Calculated properties

Q: What does band alignment (HSE06, as a correction to r²SCAN+rVV10) give for the monoclinic GaCl₃ (100) surface (space group P2₁/c, no. 14) (against: GaAs) (remark: about 0.4 eV more on a face of like energy)?
A: The barrier for electrons from GaAs by HSE06 at the most stable face is 0.18 eV and the limiting barrier from GaAs by HSE06 is 0.18 eV.

Task: estimate the HSE06 result for cubic Hg₃BeTe₄ (space group P4̄3m, no. 215).
Answer: computed least direct gap 0.93 eV

Task: estimate the r²SCAN+U+rVV10 result for NaNiAsO4 (space group R-3).
Answer: net moment 0.00 μB/atom

Q: What does r2SCAN give for trigonal RaIr₂P₂ (space group P3₂21, no. 154)?
A: The net moment is 0.00 μB/atom.